At the r2SCAN+U level, a chemically disordered alloy of GdGa₀.₇₅V₀.₂₅O₃ (Pnma, no. 62) shows an average sphere-integrated spin moment magnitude per Gd atom of 6.86 μ_B and an average sphere-integrated spin moment magnitude per V atom of 1.50 μ_B.
At the r2SCAN meta-GGA level, a chemically disordered alloy of Cr₁.₅Nb₀.₅AlC (P6₃/mmc, no. 194) shows an average sphere-integrated spin moment magnitude per Cr atom of 1.49 μ_B and an average sphere-integrated spin moment magnitude per C atom of 0.07 μ_B.
According to r2SCAN meta-GGA, a chemically disordered alloy of Cr₁.₅Ta₀.₅AlC (P6₃/mmc, no. 194) has an average sphere-integrated spin moment magnitude per Cr atom of 1.52 μ_B and an average sphere-integrated spin moment magnitude per C atom of 0.07 μ_B.
According to r2SCAN meta-GGA, a random alloy of Fe0.5V0.5Pd3 (Pm-3m) has an average sphere-integrated spin moment magnitude per Fe atom of 3.61 μ_B, an average sphere-integrated spin moment magnitude per V atom of 1.50 μ_B and an average sphere-integrated spin moment magnitude per Pd atom of 0.12 μ_B.
At the r2SCAN meta-GGA level, a chemically disordered alloy of Zr₀.₂₅Fe₀.₇₅Pt₃ (Pm-3m, no. 221) shows an average sphere-integrated spin moment magnitude per Fe atom of 3.64 μ_B and an average sphere-integrated spin moment magnitude per Pt atom of 0.09 μ_B.
At the r2SCAN+U level, a random alloy of CaV0.25Rh0.75O3 (Pnma) shows an average sphere-integrated spin moment magnitude per Rh atom of 0.35 μ_B and an average sphere-integrated spin moment magnitude per O atom of 0.06 μ_B.
According to r2SCAN+U, a random alloy of Y0.75Ca0.25TiO3 (Pnma) has an average sphere-integrated spin moment magnitude per Ti atom of 0.52 μ_B.
According to r2SCAN meta-GGA, a chemically disordered alloy of FeRh₀.₇₆₇Si₀.₂₃₃ (Pm-3m, no. 221) (remark: The cell didn't keep the structure that is given, since its atoms moved up to 1.5 Å from their sites and it was strained by 24%, so its values are those of a distorted form) has an average sphere-integrated spin moment magnitude per Fe atom of 3.05 μ_B, an average sphere-integrated spin moment magnitude per Rh atom of 0.86 μ_B and an average sphere-integrated spin moment magnitude per Si atom of 0.08 μ_B.
According to r2SCAN meta-GGA, a random alloy of Ni0.746Al0.254 (Fm-3m) has an average sphere-integrated spin moment magnitude per Ni atom of 0.36 μ_B.
According to r2SCAN meta-GGA, a chemically disordered alloy of Ti₃Si₀.₅As₀.₅ (P4₂/n, no. 86) has an average sphere-integrated spin moment magnitude per Ti atom of 0.29 μ_B.
At the r2SCAN meta-GGA level, a chemically disordered alloy of Mo₀.₇₅V₀.₂₅P₄ (C2/c, no. 15) shows an average sphere-integrated spin moment magnitude per Mo atom of 0.07 μ_B and an average sphere-integrated spin moment magnitude per V atom of 1.24 μ_B.
At the r2SCAN meta-GGA level, a chemically disordered alloy of Mn₁.₅Ti₁.₅AlC (Pm-3m, no. 221) shows an average sphere-integrated spin moment magnitude per Ti atom of 0.14 μ_B and an average sphere-integrated spin moment magnitude per Mn atom of 2.98 μ_B.
At the r2SCAN meta-GGA level, a chemically disordered alloy of Co₀.₇₅Fe₀.₂₅Si (P2₁3, no. 198) shows an average sphere-integrated spin moment magnitude per Co atom of 0.29 μ_B and an average sphere-integrated spin moment magnitude per Fe atom of 0.86 μ_B.
According to r2SCAN meta-GGA, a chemically disordered alloy of Cr₀.₅V₀.₅Si₂ (P6₂22, no. 180) has an average sphere-integrated spin moment magnitude per Cr atom of 0.27 μ_B and an average sphere-integrated spin moment magnitude per V atom of 0.22 μ_B.
At the r2SCAN+U level, a random alloy of Ni0.25Fe0.75TiO3 (R-3) shows an average sphere-integrated spin moment magnitude per Fe atom of 3.42 μ_B and an average sphere-integrated spin moment magnitude per Ni atom of 1.70 μ_B.
According to r2SCAN meta-GGA, a chemically disordered alloy of Gd₀.₇₅Y₁.₂₅O₃ (Ia-3, no. 206) has an average sphere-integrated spin moment magnitude per Gd atom of 6.85 μ_B.